Calculations on BiSbSeTe2 (space group No. 12) (+1.6% equibiaxial strain in (100)) with r2SCAN+D3(BJ) yield a computed energy band gap of 0.2 eV.
Calculations on the calcium hafnium vanadium oxide Ca2HfVO6 (space group No. 123) with DFT (PBEsol) yield an E_f of -3.0 eV per atom.